Within r²SCAN, the (11-20) surface of Cr2TaNbC4 (R-3m) (6.1 Å film) is found to have a density of states within about 0.2 eV of the Fermi energy of 0.408 states/eV per atom, a spin polarization near the Fermi level of 61.35 % and a maximum local spin moment of 2.607 μ_B.
Within GGA-PBEsol, a neutral Ga vacancy (site 1 of 2) in Zn2Ga3Al6 (R-3m) (44-atom cell, from the pure elements) is found to have a defect formation energy of 0.48 eV.